RbSnCl2I [P-1], neutral Cl vacancy, cell size N_atoms = 30
functional: DFT (PBEsol)
net spin moment of the cell: 1 μB
largest spin moment on one atom: 0.164 μB

In2Ga3PSb4 [Cm], neutral Sb vacancy (next to 3 Ga and 1 In), cell size N_atoms = 30
functional: r2SCANh
remark: doubtful
net spin moment of the cell: 1 μB

sodium lithium sulfide (NaLiS) [P4/nmm], Pb replacing Na, Pb doping level: 6.25%
functional: r2SCAN+rVV10
net spin moment of the cell: 1 μB
largest spin moment on one atom: 0.312 μB

rubidium rhodium fluoride (Rb2RhF6) [P-3m1], Sr replacing Rb, 1 in every 6 substituted
functional: r2SCAN+D3(BJ)
net spin moment of the cell: 2 μB
largest spin moment on one atom: 0.428 μB

Cd2Zn2SeTe3 [P3m1], Sb replacing Te (site 2 of 3), 1 in every 12 substituted
functional: DFT (PBEsol)
remark: doubtful: the moment doesn't fit the electron count, so bands are partly filled on this k-mesh
net spin moment of the cell: 0.556 μB
largest spin moment on one atom: 0.117 μB

akimotoite (MgSiO3) [R-3], Mo replacing Mg, 1 in every 8 substituted
functional: LAK
net spin moment of the cell: 2 μB
largest spin moment on one atom: 1.707 μB

yttrium erbium oxide (Y5ErO9) [P31m], middle one of the dopant pairs
functional: HSE06 hybrid DFT
net spin moment of the cell: 6 μB
largest spin moment on one atom: 2.966 μB

gadolinium niobium oxide (GdNbO4) [C2/c], Au replacing Nb, 1 in every 4 substituted
functional: r2SCAN meta-GGA
net spin moment of the cell: 28 μB
largest spin moment on one atom: 6.921 μB

Cs2AgBiCl6 double perovskite [Fm-3m], Pb replacing Ag, 1 in every 4 substituted
functional: r2SCAN meta-GGA
remark: doubtful
net spin moment of the cell: 0.249 μB
largest spin moment on one atom: 0.043 μB

Cu2As2ClF9 [P1], far pair
functional: TM
remark: not the ground state; doubtful: the moment doesn't fit the electron count, so bands are partly filled on this k-mesh
net spin moment of the cell: 2.95 μB
largest spin moment on one atom: 0.745 μB

C40 CrSi2, Cd replacing Si, Cd doping level: 4.17%
functional: LDA+SOC
remark: doubtful: the moment doesn't fit the electron count, so bands are partly filled on this k-mesh
net spin moment of the cell: 0.998 μB
largest spin moment on one atom: 0.236 μB
largest orbital moment on one atom, in size: 0.003 μB

BaPdNiO4 [Imma], Sr substituting for Ba, 1 in 4
functional: DFT (PBEsol)
remark: doubtful: the moment doesn't fit the electron count, so bands are partly filled on this k-mesh
net spin moment of the cell: 7.866 μB
largest spin moment on one atom: 1.435 μB

calcium silver zinc phosphide (Ca2AgZn2P3) [P63/mmc], neutral P on the Zn site, cell size N_atoms = 48
functional: r2SCAN meta-GGA
remark: doubtful
net spin moment of the cell: 0.395 μB
largest spin moment on one atom: 0.106 μB

Zn4Se3Te [Pmm2], Sb replacing Te, 1 in every 4 substituted
functional: r2SCAN+D4
remark: doubtful: the moment doesn't fit the electron count, so bands are partly filled on this k-mesh
net spin moment of the cell: 0.779 μB
largest spin moment on one atom: 0.175 μB

lanthanum yttrium oxide (LaYO3) [P-6m2], As replacing O, 1 in every 18 substituted
functional: r2SCAN-L
net spin moment of the cell: 1 μB
largest spin moment on one atom: 0.341 μB

wolframite-type GaTaO4 [P2/c], Pt replacing Ga, Pt doping level: 12.5%
functional: DFT (PBEsol)
net spin moment of the cell: 1 μB
largest spin moment on one atom: 0.462 μB

α-MoO3, Li replacing Mo, Li doping level: 25%
functional: r2SCAN+rVV10
net spin moment of the cell: 3 μB
largest spin moment on one atom: 0.823 μB

V4O9N [P1], dopants on nearby sites
functional: LDA+U
net spin moment of the cell: 1.999 μB
largest spin moment on one atom: 1.081 μB

β-CuCNS [R3m], I substituting for S, 1 in 8
functional: r2SCAN meta-GGA
net spin moment of the cell: 1 μB
largest spin moment on one atom: 0.396 μB

Ti2GeO6 [C2/c], Ga replacing Ge, 1 in every 4 substituted
functional: r2SCAN meta-GGA
net spin moment of the cell: 1 μB
largest spin moment on one atom: 0.177 μB

osmium chloride (OsCl4) [Cmmm], Sb replacing Os, 1 in every 6 substituted
functional: DFT-LDA
remark: doubtful: the moment doesn't fit the electron count, so bands are partly filled on this k-mesh
net spin moment of the cell: 2.723 μB
largest spin moment on one atom: 1.171 μB

Sr4Hf3ZrO12 [P-1], K substituting for Sr (site 2 of 2), 1 in 8
functional: r2SCAN+D3(BJ)-ATM
net spin moment of the cell: 1 μB
largest spin moment on one atom: 0.079 μB

eulytite (Bi4Si3O12), Re replacing Bi, 1 in every 8 substituted
functional: DFT (PBEsol)
net spin moment of the cell: 2 μB

Y4Al2O9 [P21/c], neutral Y vacancy (site 4 of 4), 60-atom cell
functional: r2SCAN meta-GGA
net spin moment of the cell: 3 μB
largest spin moment on one atom: 0.792 μB

magnesium lead tin selenide (MgPb3Sn2Se6) [P3m1], neutral Pb on the Se site (site 6 of 6), cell size N_atoms = 36
functional: r2SCAN meta-GGA
remark: doubtful: the moment doesn't fit the electron count, so bands are partly filled on this k-mesh
net spin moment of the cell: 1.857 μB
largest spin moment on one atom: 0.334 μB

intermetallic Ti4MnIr [P4/mmm], Ag replacing Ir, 1 in every 4 substituted
functional: EV93
remark: doubtful
net spin moment of the cell: 3.304 μB

K4Ag2SbBi [Amm2], neutral K vacancy (site 2 of 2), cell size N_atoms = 32
functional: DFT (PBEsol)
remark: doubtful
net spin moment of the cell: 0.257 μB
largest spin moment on one atom: 0.042 μB

Cs2GeF2Cl4 [I4/mmm], Al substituting for Ge, 1 in 4
functional: DD-PBE0
remark: doubtful
net spin moment of the cell: 1 μB

tin hafnium fluoride (Sn2HfF8), Ga replacing Sn in a sheet, 1 in every 8 substituted
functional: DFT (PBEsol)
net spin moment of the cell: 1 μB
largest spin moment on one atom: 0.224 μB

lithium platinum oxide (Li8PtO6) [R-3], Mn replacing Li (12-fold site), Mn doping level: 12.5%
functional: r2SCAN meta-GGA
net spin moment of the cell: 4 μB
largest spin moment on one atom: 3.292 μB

Sb4STe5, P substituting for Te (site 3 of 3) in a sheet, 1 in 10
functional: GAM
remark: doubtful
net spin moment of the cell: 0.996 μB

lithium niobium oxide (Li3NbO4) [I-43m], Cd replacing Li, 1 in every 12 substituted
functional: DFT (PBEsol)
net spin moment of the cell: 1 μB
largest spin moment on one atom: 0.257 μB